Computed values

According to DFT (r2SCAN), K3Pt2O6 (space group R-3) has an atomic volume of 16.6 A^3/atom.
According to DFT (r2SCAN), Ni2ZrMgSb2 (space group I-42d) has an atomic volume of 18.7 A^3/atom.
According to r2SCAN+U, Cr2Sr3O8 (space group C2) has a m* of holes at 3° from the a-axis of 2.8 m_e, a mh* (∥ b) of 5.7 m_e and a hole mass 3° off the ab-plane normal of 14 m_e.
At the DFT (r2SCAN) level, GaInMgS4 (space group Imma) shows an In NQCC (absolute value) of 40.6 MHz, a highest nuclear quadrupole resonance frequency of indium of 6.52 MHz, a principal EFG component Vzz at the Ga site of -2.50 ×10²¹ V/m², an EFG asymmetry parameter η at the Ga site of 0.85, a Ga NQCC (absolute value) of 10.3 MHz and a highest nuclear quadrupole resonance frequency of gallium of 5.75 MHz.